DFT results

- NaCo8S8 (space group Fm-3m): DFT-r2SCAN ΔEf -0.47 eV per atom